First-principles data

| crystal | symmetry | functional | result |
|---|---|---|---|
| MgRhBi₂ | P3̄m1, trigonal | r2SCAN meta-GGA | shear modulus 25.2 GPa; Young's modulus E 67.5 GPa; ν 0.34; density 9.45 g/cc; bulk modulus of elasticity 68.6 GPa; universal anisotropy index A^U 1.2 |
| La₂Ag₆In | P3̄m1, trigonal | r2SCAN meta-GGA | CIE 1976 lightness 83; CIELAB red-green coordinate a* 0.00; CIE b* 9; CIE 1976 a,b chroma 9 |
| C₂₆H₁₈N₄ | P1̄, triclinic | r2SCAN+rVV10 | energy spacing of the two uppermost valence bands 0.80 eV |
| MgAg₆Zn₅ | Cmmm, orthorhombic | r2SCAN meta-GGA | λ_dip (reflectance) 530 nm; reflectance at the dip 55 % |
| Tb₃NTe₃ | P2₁/c, monoclinic | r2SCAN+rVV10 | shear modulus 23.5 GPa; Young's modulus E 61.6 GPa; ν 0.31; density 7.35 g/cc; bulk modulus of elasticity 54.3 GPa; universal anisotropy index A^U 0.55 |
| Hf | R3̄m, rhombohedral | r2SCAN meta-GGA | Hf–Hf nearest-neighbor distance 3.14 Å |
| CsBiCrCl₆ | C2, monoclinic | r2SCAN+U+rVV10 | magnetization M 0.44 μ_B/atom |
| BaCo₂AsP | I4mm, tetragonal | r2SCAN meta-GGA | average interband ε₂ between 800 and 2500 nm 17 |
| ordered Rb₀.₅K₀.₅BBr₄ | R3̄, rhombohedral | r2SCAN+rVV10 | average Bader charge of Rb 0.87 e; average Bader charge of K 0.87 e; average Bader charge of B 1.53 e; average Bader charge of Br -0.60 e |
| C3H3KO3 | P21/c | r2SCAN+rVV10 | nearest-neighbour H–C distance 1.09 Å; nearest-neighbour C–O distance 1.22 Å; nearest-neighbour K–O distance 2.64 Å |
| C12H26Br2N2O2 | P-1 | r2SCAN+rVV10 | hydrostatic pressure coefficient of the energy gap 215 meV/GPa; theoretical ∂Eg/∂(ln V) -2.37 eV; theoretical dE_g^dir/d ln V -2.37 eV; bulk modulus of elasticity 11.0 GPa |
| AgCuGe₂Te₄ | Fmm2, orthorhombic | r2SCAN+rVV10 | mean Bader basin volume V_Bader of Ag 24.1 Å³; mean Bader basin volume V_Bader of Cu 16.9 Å³; mean Bader basin volume V_Bader of Ge 22.4 Å³; mean Bader basin volume V_Bader of Te 35.5 Å³ |
| Na₆GaP₃ | P1̄, triclinic | r2SCAN meta-GGA | B/G 1.43; longitudinal wave speed cL 4.98 km s⁻¹; shear sound velocity 3.00 km s⁻¹; average elastic wave velocity vm 3.31 km s⁻¹; Debye temperature θD 349 K; κL,min 0.76 W/m·K |
| SrSbSe₂F | P4/nmm, tetragonal | r2SCAN+rVV10 | density 5.38 g/cc |
| LaRh₂B₂C | I4/mmm, tetragonal | r2SCAN meta-GGA | bulk modulus 198 GPa |
| Pd₁₂In₃Sn | P4/mmm, tetragonal | r2SCAN meta-GGA | ε2 at 3 eV excluding the intraband (Drude) term 11; ε2 at 5 eV excluding the intraband (Drude) term 5.2 |
| Ta2MnCo9 | P4/mmm | r2SCAN meta-GGA | reflectivity for light of wavelength 450 nm 61 %; reflectivity for light of wavelength 550 nm 58 %; reflectivity for light of wavelength 633 nm 59 %; reflectivity for light of wavelength 650 nm 59 % |
| SrMgZn | P4/nmm, tetragonal | r2SCAN meta-GGA | second-order elastic constant C11 44.5 GPa; second-order elastic constant C12 25.0 GPa; second-order elastic constant C13 24.0 GPa; second-order elastic constant C33 38.1 GPa; second-order elastic constant C44 22.4 GPa; second-order elastic constant C66 24.5 GPa |
| Mg₇Cu | P6̄m2, hexagonal | r2SCAN meta-GGA | bulk modulus 46 GPa |
| TiRh₂Zn | Fm3̄m, cubic | r2SCAN meta-GGA | reflectivity for light of wavelength 450 nm 58 %; reflectivity for light of wavelength 550 nm 43 %; reflectivity for light of wavelength 633 nm 50 %; reflectivity for light of wavelength 650 nm 52 % |
| Zr3NiP2 | Pnma | r2SCAN meta-GGA | product of resistivity and electron mean free path along the least favourable axis 42.5 ×10⁻¹⁶ Ω m² |
| PbY2CdO6 | R3 | r2SCAN meta-GGA | electron occupation of the 4d subshell per cadmium atom 10; DOS-weighted average of E − E_VBM over occupied Cd 4d states -6.04 eV; electron occupation of the 2p subshell per oxygen atom 5.0; DOS-weighted average of E − E_VBM over occupied O 2p states -1.48 eV |
| CaCu₂ZnGa | Imm2, orthorhombic | r2SCAN meta-GGA | product of resistivity and electron mean free path along the least favourable axis 14.7 ×10⁻¹⁶ Ω m² |
| ScFe₃B₂ | P6/mmm, hexagonal | r2SCAN meta-GGA | width of the hyperbolic region 0.00 eV; average interband ε₂ between 800 and 2500 nm 39 |